Simulation summary

a-In-Zn-O (cation ratio In:Zn = 1:5), O atom (bonded to 1 In and 3 Zn; 3.64 Å from the defect) at interstitial H (charge +1; as a hydroxyl; nearest metals Zn at 2.2 Å, Zn at 2.4 Å, Zn at 2.5 Å, Zn at 2.6 Å and Zn at 3.0 Å) | DFT (r2SCAN) (remark: such values missed their lab check; a learned potential made the glass; includes a lasting rearrangement of the glass) | quadrupole coupling C_Q of ¹⁷O: 2.92 MHz | field-gradient asymmetry η: 0.60
a-Ga-Zn-O (cation ratio Ga:Zn = 5:1), O atom (bonded to 2 Ga and 1 Zn; to 1 Ga and 2 Zn without the defect; 2.57 Å from the defect) at an O vacancy (charge +2; the missing O was bonded to 3 Ga; nearest metals Ga at 1.9 Å, Ga at 2.6 Å, Ga at 2.8 Å, Ga at 3.0 Å and Ga at 3.0 Å) | LAK on r2SCAN geometries (remark: such values missed their lab check; a learned potential made the glass; includes a lasting rearrangement of the glass) | quadrupole coupling C_Q of ¹⁷O: 5.69 MHz
amorphous InGaZnO4 (cooled at 3 K/ps), O atom (bonded to 2 In and 1 Ga at 1.93 to 2.20 Å), defect-free, quenched sample 6 | DFT (r2SCAN) (remark: such values missed their lab check; a learned potential made the glass) | quadrupole coupling C_Q of ¹⁷O: 3.82 MHz | field-gradient asymmetry η: 0.66
In-Ga-Zn oxide (amorphous, 1:2:1 metal atomic ratio), O atom (bonded to 1 In, 1 Ga and 1 Zn; 3.93 Å from the defect) at an O vacancy holding two H (charge +2; as one H on metal and a hydroxyl; the missing O was bonded to 2 In, 1 Ga and 1 Zn; nearest metals Zn at 2.0 Å, In at 2.2 Å, In at 2.3 Å, Ga at 2.5 Å and In at 3.4 Å) | LAK on r2SCAN geometries (remark: such values missed their lab check; a learned potential made the glass) | quadrupole coupling C_Q of ¹⁷O: 4.81 MHz
non-crystalline Ga2O3, O atom (bonded to 3 Ga; 2.38 Å from the defect) at an O vacancy (charge 0; the missing O was bonded to 4 Ga; nearest metals Ga at 1.2 Å, Ga at 1.7 Å, Ga at 2.2 Å, Ga at 2.5 Å and Ga at 3.5 Å) | LAK on r2SCAN geometries (remark: such values missed their lab check; a learned potential made the glass; the sign means little, as η is near 1) | quadrupole coupling C_Q of ¹⁷O: 5.15 MHz
In-Ga-Zn oxide (amorphous, 2:1:2 metal atomic ratio), O atom (bonded to 3 In and 1 Zn at 2.01 to 2.24 Å), undefected host, quenched structure no. 6 | HSE06 on r2SCAN geometries (remark: such values missed their lab check; a learned potential made the glass; the sign means little, as η is near 1) | quadrupole coupling C_Q of ¹⁷O: -2.50 MHz
a-In-Zn-O (cation ratio In:Zn = 2:1), O atom (bonded to 3 In; 3.25 Å from the defect) at an O vacancy (charge +2; the missing O was bonded to 1 In and 3 Zn; nearest metals Zn at 1.8 Å, Zn at 2.0 Å, In at 2.7 Å, Zn at 2.7 Å and In at 3.3 Å) | HSE06 on r2SCAN geometries (remark: such values missed their lab check; a learned potential made the glass) | quadrupole coupling C_Q of ¹⁷O: -3.84 MHz
In-Ga-Zn oxide (amorphous, 1:1:4 metal atomic ratio), O atom (bonded to 1 In, 1 Ga and 1 Zn; 3.13 Å from the defect) at an O vacancy (charge 0; the missing O was bonded to 1 In, 1 Ga and 2 Zn; nearest metals Ga at 1.6 Å, Zn at 1.7 Å, In at 2.1 Å, Zn at 2.6 Å and Ga at 3.3 Å) | DFT (r2SCAN) (remark: such values missed their lab check; a learned potential made the glass) | quadrupole coupling C_Q of ¹⁷O: 3.85 MHz | field-gradient asymmetry η: 0.79